DFT results

## Pd2Al3 (space group P-3m1), cleavage on the (0001) plane, D513 structure, cut between atomic planes 1.50 Å apart, with Al outermost on both sides
r2SCAN results
remark: not checked against measurements
relaxed work of separation W_sep in the 1×1 surface cell (both surfaces combined): 3.18 J/m^2
unrelaxed work of separation (both surfaces combined): 3.33 J/m^2
critical cleavage stress σc for rigid separation: 21.4 GPa
separation δ at maximum traction: 0.6 angstrom
unrelaxed cleavage energy per broken bond: 0.64 eV

## clean Y₂O₃(111), bixbyite (D5_3) structure, ligand transfer O* + Hacac → O-H* + acac*, which hands acac to a top Y atom (originally bonded to 5 O), 1.94 nm^2 surface supercell
ωB97M-V//r²SCAN+rVV10 results
remark: not checked against measurements
adsorption energy of the reactant in the initial state, negative when bound: -1.73 eV
reaction energy relative to the separated reactants: -2.73 eV
reaction energy (from the separated reactants to the product, in the surface's lowest form found): -3.45 eV

## CH₄/CoAl(110) with mixed Al/Co termination
rev-vdW-DF2 results
remark: this method missed its lab check on binding energies
ΔG_ads (harmonic approximation, 200 °C, 10 Pa): 0.68 eV
ΔG_ads (harmonic approximation, 300 °C, 10 Pa): 0.84 eV
ΔG_ads (harmonic approximation, 400 °C, 10 Pa): 0.98 eV

## C₂H₆(ads) on a-HfO₂, OH site density 6.7 /nm², associative (non-dissociative) adsorption at 0.84 nm⁻²
r²SCAN+rVV10 results
remark: one small patch, and a learned potential made the glass
d_min(H_ads···Hf_surf), nonbonded: 3.18 angstrom
largest adsorption-induced change in C-H bond length: 0.005 angstrom
largest change in C-C bond length on adsorption: 0.002 angstrom

## a-InGaZnO (In:Ga:Zn = 3:1:2), O atom (bonded to 3 In; to 2 In and 1 Zn without the defect; 2.57 Å from the defect) at interstitial H (charge -1; as H on metal; nearest metals Zn at 1.6 Å, In at 2.1 Å, Zn at 2.6 Å, Zn at 2.7 Å and Zn at 3.1 Å)
LAK on r²SCAN geometries results
remark: such values missed their lab check; a learned potential made the glass; usually not the lowest form at this charge
¹⁷O NMR quadrupolar coupling parameter C_Q: 4.64 MHz

## gas-phase ion-pair formation e⁻ + YCp2 → YCp⁺ + Cp⁻ + e⁻
PBE0-D3(BJ)//ωB97X-D3(BJ) results
remark: not checked against measurements
thermochemical onset at 0 K: 7.86 eV

## gas-phase reaction SiI3CH2CHCH2 → SiI2CHCHCH2 + HI
ωB97M(2)//PBE0-D3(BJ) results
remark: not checked against measurements
reaction enthalpy ΔrH at T = 298 K: 287.9 kJ/mol

## aqueous-phase oxidation of the silicon–germanium bond in SiH₂(GeH₃)-GeH₃ (a model cluster for SiGe) using H₂O₂ as the oxidant along with HF, extra explicit H2O: 3, etchant: 1 M and preassociated, oxidation: single-step
PBE0-D3(BJ)/SMD//B3LYP-D4 results
remark: this method missed its lab check; ωB97M-V's barriers for Ge and SiGe are far above those from measured etch rates
Gibbs energy of activation at 25 °C taken as the largest increase from the reactants or any preceding minimum: 113.7 kJ/mol
base-10 logarithm of the per-bond Eyring rate in s⁻¹ at 25 °C and a pre-associated etchant concentration of 1 mol L⁻¹: -7.1

## the reaction cyclo[CH(O)CHCHCHCH]* → (Cp)* + O* on Rh(211)
r²SCAN+rVV10//rev-vdW-DF2 results
remark: not checked against measurements; the slab's lower magnetic state isn't used
energy change of the surface reaction, each species adsorbed on its own: -0.93 eV

## indium gallium zinc oxide (space group P2/m, #10), Si–vacancy complex (Si_Ga–V_O), ordered-cation model, O site with local environment Ga×1, In×3, mean 2.15 Å, N↑ − N↓ equivalent to 0 μB at q = +3 and 1 μB at q = +2
HISS results
remark: one charge is never the lowest (negative U); the pair isn't bound at some charges; such values missed their lab check
E_abs for electron photoemission to the conduction band from q = +2 (vertical): 1.68 eV
vertical emission energy for radiative capture of a hole by the defect in charge state +2: 2.36 eV

## formation of the SbH(NCO)⁺/H⁻ ion pair in electron collisions with free SbH₂(NCO) molecules
CCSD(T)//ωB97X-D3(BJ) results
remark: not checked against measurements
thermochemical onset at 0 K: 10.22 eV

## a-InGaZnO (In:Ga:Zn = 5:1:3), In atom (neighbours O at 2.07, 2.09, 2.12, 2.17 and 2.35 Å; nearest metal Zn at 2.95 Å; 4.14 Å from the defect) at an O vacancy (charge +1; the missing O was bonded to 4 In; nearest metals In at 1.9 Å, In at 2.1 Å, In at 2.1 Å, In at 2.5 Å and Zn at 3.2 Å)
LAK on r²SCAN geometries results
remark: not checked against measurements; a learned potential made the glass; the structure isn't a minimum in HSE06; it may ionize in a larger cell; the isotropic part lacks core polarization; this form is never the stable one in HSE06
¹¹⁵In isotropic hyperfine coupling constant: 83.0 MHz
principal value of A(¹¹⁵In) with the smallest magnitude: 80.0 MHz
second-strongest principal hyperfine coupling to the indium-115 nucleus: 80.0 MHz
A_max(¹¹⁵In) (hyperfine principal value of largest magnitude): 88.0 MHz

## elemental silicon (space group Fd3̄m, #227), recoiling Si atom, 4 Si nearest neighbours, 144-atom supercell at 0 K, initial velocity ~3° from [210] and 38° from the vector to one of those neighbours, aimed to miss the Si atom 3.6 Å ahead by 1.4 Å
r²SCAN molecular dynamics results
maximum kinetic energy of any atom other than the PKA at a recoil energy of 6.91 eV: 2.3 eV
maximum kinetic energy of any atom other than the PKA at a recoil energy of 9.95 eV: 2.4 eV
maximum kinetic energy of any atom other than the PKA at a recoil energy of 11.9 eV: 2.5 eV
maximum kinetic energy of any atom other than the PKA at a recoil energy of 14.3 eV: 2.8 eV
maximum kinetic energy of any atom other than the PKA at a recoil energy of 15.7 eV: 2.9 eV
maximum kinetic energy of any atom other than the PKA at a recoil energy of 17.2 eV: 3.3 eV

## gas-phase reaction BiMe2(NEt2) → BiMe2 + NEt2
PBE0-D3(BJ) results
R(Bi-N_LG) in the reactant, LG = leaving group: 2.179 angstrom
overall Wiberg-Mayer bond order between the leaving ligand and the rest of the complex: 0.80
relaxed force constant of the bond that breaks: 192 N/m
Bader charge of the leaving ligand in the reactant: -0.48 e
De (frozen fragment geometries): 196 kJ/mol

## amorphous In-Ga-Zn oxide (In:Ga:Zn = 1:3:2), In atom (bonded to 5 O at 2.07 to 2.23 Å), defect-free, quenched sample 7
r2SCAN results
remark: such values missed their lab check, which had only other elements; a learned potential made the glass
C_Q(¹¹⁵In): -223 MHz
quadrupolar asymmetry parameter ηQ: 0.32

## bare β-Si3N4(0001), surface Si atom (bonded to 3 N, and to O of the adsorbate; 0.2 Å below the adsorbate-free surface's top heavy atom) beside intact adsorbed acetic acid, coverage 0.67 per nm²
PBEsol ΔSCF on r²SCAN+rVV10 geometries results
remark: its lab check passed, but had no case like this; the surface is metastable, as it has a lower form; at best metastable, as a reacted form is lower
EB(Si 2p3/2) (adsorbate-free surface E_vac = 0, calibrated to one experimental line): 106.50 eV
XPS chemical shift of Si 2p3/2 from the substrate component: -0.22 eV

## the aqueous cleavage of the Si-N bond of Si(NH2)2(OH)-NHSiH3 (a cluster model of silicon nitride) by water, 3 further explicit waters, in pure water, associative path
r²SCAN-D4/SMD//B3LYP-D4 results
remark: this method missed its lab check
Gibbs free energy of the fourth intermediate (adduct) relative to the separated reactants at 25 °C: 3.0 kJ/mol
G(TS5, Si–N cleavage) − G(separated reactants) at 25 °C: 8.7 kJ/mol
ΔG of the product complex vs. separated reactants (25 °C): -52.7 kJ/mol

## wurtzite Al0.75Sc0.25N with Y on 16.7% of the cation sites, (0001) film at 0% biaxial strain, one quasi-random Al28Sc12Y8N48 cell
PBEsol results
remark: not checked against measurements
ε11^S (static, ⊥ c): 10.87
static relative permittivity εr along c at constant strain: 15.45

## Fe(CO)₃⁺ formation from gas-phase FeH(CO)₃ (e⁻ + FeH(CO)₃ → Fe(CO)₃⁺ + H + 2e⁻)
ωB97M-V//ωB97X-D3(BJ) results
remark: not checked against measurements
thermochemical onset at 0 K: 9.28 eV

## clean NiAl(110), F atom (in CF2; bonded to C; one of 2 alike) of reacted CF3 (split into CF2 (on Ni) and F (on Al)), surface coverage 1.08 nm⁻²
r²SCAN+rVV10 results
remark: other products may be lower
interatomic distance between bonded F and C atoms: 1.31 angstrom
vertical position with respect to the top non-H surface atom prior to adsorption: 2.6 angstrom

## non-crystalline Al₂SiO₅, one Ar atom, most stable site in a single supercell, center 2.45 Å from the nearest unperturbed host atom, shortest guest–host distance d(Ar–O) = 2.71 Å, static
r²SCAN+rVV10 results
remark: a learned potential made the glass
Bader effective charge of argon: -0.03 e
maximum displacement d_max of any glass atom: 0.30 angstrom
E_strain (glass): 0.20 eV

## Al₀.₇₅Sc₀.₂₅N (wurtzite), Ca content 4.17% and Zr content 4.17% of cation sites, zero stress, one Al₃₂Sc₁₂Zr₂Ca₂N₄₈ special quasirandom structure (SQS), single-domain
LDA results
remark: the same calculation in r2SCAN+rVV10 missed its lab check
piezoelectric coefficient d33: 24.6 pm/V
piezoelectric coefficient d31: -9.2 pm/V
piezoelectric coefficient d15: -3.4 pm/V
film piezoelectric modulus d33,f under substrate clamping, along c: 12.51 pm/V

## a-Al₂O₃ (7.2 OH/nm²), reaction O-H* + Mo(NtBu)2(NMe2)2 → O-Mo(NtBu)2(NMe2)* + HNMe2 (Mo(NtBu)2(NMe2)2 = bis(tert-butylimido)bis(dimethylamido)molybdenum) at a full inhibitor layer of ethanol (bound by EtOH + OH* → C2H5O* + H2O; 5.4 per nm²), simulation cell cross-section 1.11 nm²
r²SCAN+rVV10 results
remark: a surface atom is drawn up, over an unknown barrier; an unconfirmed saddle; one patch of a glass that a learned potential made; the slab has a lower form
reacting H-N distance at the transition state: 1.37 angstrom
reacting Mo-O distance at the transition state: 2.45 angstrom
reacting O-H distance at the transition state: 1.12 angstrom
reacting Mo-N distance at the transition state: 2.18 angstrom

## [NbO(NO₃)(OH)₂(H₂O)₂](aq), distorted octahedral, singlet, ligand bound by 1 O; ligand, in any protonation state: nitrate
ωB97M-V/SMD//B3LYP-D4 with no outer waters results
IAO charge on Nb: 1.83 e
NO₃ ligand group charge from intrinsic atomic orbital analysis: -0.76 e
mean IAO charge of the hydroxo ligands: -0.38 e
IAO group charge averaged over the water ligands: 0.16 e
IAO atomic charge of the oxido ligand: -0.64 e
most positive IAO partial charge among the hydrogen atoms: 0.445 e

## wurtzite GaN doped with 16.7% Sc on the cation sites, (0001) film, εxx = εyy = -2%, single SQS cell (Ga₄₀Sc₈N₄₈)
r²SCAN+rVV10 results
remark: not checked against measurements
k_t²: 1.7 %

## a-InGaZnO (In:Ga:Zn = 10:1:1), O atom (bonded to 2 In and 1 Ga; 2.38 Å from the defect) at an O vacancy holding two H (charge 0; as two H on metals; the missing O was bonded to 2 In, 1 Ga and 1 Zn; nearest metals Ga at 2.2 Å, Zn at 2.2 Å, In at 2.2 Å, In at 2.3 Å and In at 3.6 Å)
HSE06 on r²SCAN geometries results
remark: such values missed their lab check; a learned potential made the glass
¹⁷O NMR quadrupolar coupling parameter C_Q: 3.95 MHz

## Ge(100) (2×1) reconstructed surface with every dimer atom capped by one H, SiH3Cl adsorbed, simulation cell cross-section 1.28 nm²
HSE06-D3(BJ)//r²SCAN+rVV10 results
remark: not checked against measurements
molecular ΔE_ads (negative for binding): -0.41 eV

## heavily As-doped Si₃Ge (P-4m2) with 2.08% substitution on the Si sublattice (7.5×10²⁰ cm⁻³), ordered alloy, periodic array of neutral dopants, site beside 2 Si and 2 Ge, at the undoped r2SCAN lattice, site symmetry mm2
r2SCAN results
remark: the same calculation in HSE06 missed its lab check; another form is close in energy, and other methods may prefer it
optical effective mass change with SOC relative to the value without SOC (undoped host, rigid bands, equal electron count): 0.0 %

## a shorted capacitor of polar (Pca21) Hf0.5Zr0.5O2 (001) between W(110) electrodes, 8 cation planes thick, ordered alloy, bcc W strained to fit the film, abrupt single-domain model, polarization counted from cubic fluorite, with 1/2 F added for each outermost cation at its top interface, polarized away from the top interface
r²SCAN+rVV10 results
remark: not checked against measurements
top-interface n-type SBH change from its stoichiometric value: -0.17 eV

## amorphous In-Ga-Zn oxide (In:Ga:Zn = 2:1:1), Ga atom (with a share of the trapped electrons; neighbours O at 1.83, 1.87 and 1.89 Å; nearest metal In at 2.62 Å; 4.23 Å from the defect) at interstitial H (charge -1; as a hydroxyl; nearest metals In at 2.8 Å, In at 2.8 Å, In at 2.9 Å, In at 3.0 Å and In at 3.1 Å)
r2SCAN results
remark: a learned potential made the glass; it may ionize in a larger cell; metals trap two of the electrons, and in HSE06 such forms are almost never as stable as charge +1; includes a lasting rearrangement of the glass
defect-induced increase in the s-electron population of the atom's sphere: 0.08

## 5-layer stack of BN in Ab Ca Bc Ca Ab stacking, registry given bottom first, anions in caps
r²SCAN+rVV10 results
remark: not checked against measurements
CBM energy at the M point referenced to the top-surface vacuum level: -1.079 eV
projected weight of the lowest-energy conduction band state on layer 1 from the bottom: 16 %
projected weight of the lowest-energy conduction band state on layer 2 from the bottom: 22 %
projected weight of the lowest-energy conduction band state on layer 3 from the bottom: 24 %
projected weight of the lowest-energy conduction band state on layer 4 from the bottom: 22 %
projected weight of the lowest-energy conduction band state on layer 5 from the bottom: 16 %

## N2O adsorbed on bare RuAl(110), coverage 1.00 per nm², intact
rev-vdW-DF2 results
remark: the same calculation in r2SCAN+rVV10 missed its lab check; at best metastable, as a reacted form is lower in r2SCAN+rVV10
adsorption energy (negative if bound): -1.11 eV